First-principles data

Q: What does RPBE give for B2 CdAu?
A: The density of states within about 0.2 eV of the Fermi level is 0.265 states/eV per atom.